## isolated Nb atom on substrate-free 1T-HfSe2 single layer with a cross-layer Se vacancy pair on nearest-neighbour top and bottom sites, where it lands
r2SCAN+rVV10 results
remark: the spin state depends on the k-mesh
Hirshfeld-partitioned spin magnetization on Nb: 0.07 Bohr magnetons
spin moment of the whole cell (N↑ − N↓): 1 Bohr magnetons